rhombohedral Cu₉S₅ (r2SCAN-relaxed structure) was studied in r2SCAN + Boltzmann transport with a constant mean free path (remark: this method missed its lab check; so anisotropic that a polycrystal's value can lie far from the mean), where its ordinary Hall coefficient R0 at 295 K in a weak field parallel to a (negative for electron-like carriers) equals 11.4 ×10⁻¹⁰ m³/C, its low-field ordinary RH (295 K, H ∥ c) equals 13.8 ×10⁻¹⁰ m³/C and its directionally averaged low-field Hall coefficient R0 at T = 295 K equals 12.2 ×10⁻¹⁰ m³/C.

Ge₃Ir₂Lu₃ in Cmcm (relaxed using the r2SCAN functional, a the shortest axis and c the longest) was studied in r2SCAN + Boltzmann transport with a constant relaxation time (remark: this method missed its lab check on Hall coefficients for a constant mean free path; the mean Hall coefficient's sign depends on the scattering that is assumed; so anisotropic that a polycrystal's value can lie far from the mean), where its ordinary Hall coefficient R0 at 295 K in a weak field parallel to a (negative for electron-like carriers) equals -3.85 ×10⁻¹⁰ m³/C, its weak-field ordinary Hall coefficient at 295 K with the magnetic field along the b axis equals 3.05 ×10⁻¹⁰ m³/C, its low-field ordinary RH (295 K, H ∥ c) equals 6.21 ×10⁻¹⁰ m³/C and its directionally averaged low-field Hall coefficient R0 at T = 295 K equals 1.80 ×10⁻¹⁰ m³/C.

HLiPd in P4/mmm (r2SCAN-relaxed structure) was studied in r2SCAN + Boltzmann transport with a constant relaxation time (remark: this method missed its lab check on Hall coefficients for a constant mean free path; a component's sign depends on the scattering that is assumed), where its ordinary Hall coefficient R0 at 295 K in a weak field parallel to a (negative for electron-like carriers) equals -1.60 ×10⁻¹⁰ m³/C, its low-field ordinary RH (295 K, H ∥ c) equals 3.02 ×10⁻¹⁰ m³/C and its directionally averaged low-field Hall coefficient R0 at T = 295 K equals -0.056 ×10⁻¹⁰ m³/C.

ψ-Au₃In₂ (r2SCAN-relaxed structure) was studied in r2SCAN + Boltzmann transport with a constant mean free path (remark: this method missed its lab check; the lattice has imaginary phonons at 295 K in one or more functionals; the bands' parts of the mean Hall coefficient nearly cancel, so unequal scattering could change even its sign), where its ordinary Hall coefficient R0 at 295 K in a weak field parallel to a (negative for electron-like carriers) equals 0.553 ×10⁻¹⁰ m³/C, its low-field ordinary RH (295 K, H ∥ c) equals 0.769 ×10⁻¹⁰ m³/C and its directionally averaged low-field Hall coefficient R0 at T = 295 K equals 0.625 ×10⁻¹⁰ m³/C.